DFT (PBEsol) run on monoclinic Cd₂Ge₃O₈ (C2/m), [100] axis strained uniaxially by -1.2% finished: energy relative to the unstrained structure = 0.903 meV per atom, σ_uniaxial (tensile > 0) = -1.998 GPa
PET-OMat-S (machine-learned potential) run on CaWO4 (I41/a), +3% biaxial strain in the (100) plane, other dimensions held finished: energy relative to the unstrained structure = 11.30 meV per atom, mean in-plane normal stress in the tension-positive convention = 4.167 GPa
DFT (r2SCAN) run on In5SnSb2AsTe (P1), +3% biaxial strain in the (001) plane, other dimensions held finished: energy relative to the unstrained structure = 17.37 meV per atom, mean in-plane normal stress in the tension-positive convention = 2.551 GPa
DFT (r2SCAN) run on rhombohedral Zn₆S₃Se₂Te (R3m), [0001]–[11̄00] shear strain: +3% finished: energy relative to the unstrained structure = 1.646 meV per atom, shear stress component = 0.787 GPa